{"formula": "amorphous HfO2 with 6.7 OH per nm²", "case": "reaction O-[C4H12NSi]* + Hf(NEtMe)4 → O-Hf(NEtMe)3* + [C4H12NSi]NEtMe (Hf(NEtMe)4 = tetrakis(ethylmethylamido)hafnium) at a full inhibitor layer of bis(dimethylamino)dimethylsilane (bound by SiMe2(NMe2)2 + H* → SiC4H12N* + C2H7N; 1.7 per nm²), 1.19 nm² cell, gas at 10 Pa", "xc": "transition-state theory on rev-vdW-DF2//r2SCAN+rVV10", "remark": "not checked against measurements; a higher saddle may lie on the way; from a constrained structure, not a true saddle; one patch of a glass that a learned potential made; other bonds change too; the true top may be higher; with estimated vibrations", "common logarithm of the forward reaction rate coefficient (per second, from the adsorbed state) at 250 °C": -7.2}
{"formula": "amorphous Si3N4 with 4.3 NH2 and 4.3 NH per nm²", "case": "reaction N-H* + Ru(EtCp)2 → N-Ru(EtCp)* + EtCpH (Ru(EtCp)2 = bis(ethylcyclopentadienyl)ruthenium) at a full inhibitor layer of octylphosphonic acid (bound by OctPO3H2 + NH2* → PC8H18O3* + NH3; 4.3 per nm²), 1.16 nm² cell, gas at 10 Pa", "xc": "transition-state theory on rev-vdW-DF2//r2SCAN+rVV10", "remark": "not checked against measurements; from a constrained structure, not a true saddle; its edge-sharing tetrahedra may be unusually reactive; one patch of a glass that a learned potential made; other bonds change too; the slab has a lower form; with estimated vibrations", "common logarithm of the forward reaction rate coefficient (per second, from the adsorbed state) at 250 °C": -68.1}